{"formula": "interstitial hydrogen near the interfaces of a HfO₂/SiO₂ bilayer dielectric on Si(110)", "case": "0.6 Å on the Si side of interface 1, the top Si(110) face under SiO₂, coordinated by 1 Si at charge +1 and by 1 Si at charge -1", "xc": "DFT (r2SCAN)", "remark": "one site in one model; one charge is only metastable; the same calculation in HSE06 missed its lab check", "Fermi energy relative to the Si VBM at which charge states +1 and 0 are equally stable [eV]": 0.95}